- Hf2WVO8 (C2/m), -1% biaxial strain in the (001) plane: PBE average DOS within approximately ±0.4 eV of the Fermi level 0.437 states/eV per atom, spin polarization P close to the Fermi level 65.60 %, largest atomic spin magnetic moment 2.082 Bohr magnetons, E(ε) − E(0) 2.084 meV/atom, average in-plane stress (tensile positive) -2.639 GPa
- WO2 (P21/c), on the lattice of HfO2: PBE average DOS within approximately ±0.4 eV of the Fermi level 0.794 states/eV per atom
- ordered GeS0.5Se1.5 (P-3m1, #164): PBE+D3(BJ) average DOS within approximately ±0.4 eV of the Fermi level 0.253 states/eV per atom
- Nb8CN7 (P-3m1, #164), shear strain of +4.5% between the [1-100] and [0001] directions: PBE average DOS within approximately ±0.4 eV of the Fermi level 0.280 states/eV per atom, E(ε) − E(0) 12.19 meV/atom, σ_shear 7.938 GPa
- Nb2TiVSe8 (C2/m, #12): PBEsol average DOS within approximately ±0.4 eV of the Fermi level 0.602 states/eV per atom, spin polarization P close to the Fermi level 25.89 %, largest atomic spin magnetic moment 1.342 Bohr magnetons
- Li2MnTa3O8 (R3m), +1% uniaxial strain along [0001]: PBE average DOS within approximately ±0.4 eV of the Fermi level 0.292 states/eV per atom, spin polarization P close to the Fermi level 5.95 %, largest atomic spin magnetic moment 4.419 Bohr magnetons, E(ε) − E(0) 0.409 meV/atom, uniaxial stress (+ tensile, − compressive) 1.160 GPa
- ordered WReS0.5Se3.5 (Pm, #6), uniaxially strained by +3.6% along [100]: r²SCAN+rVV10 average DOS within approximately ±0.4 eV of the Fermi level 0.369 states/eV per atom
- ordered Zr0.25Ti0.75Se2 (P-4m2, #115), +1% (100) biaxial strain: MS2 average DOS within approximately ±0.4 eV of the Fermi level 0.310 states/eV per atom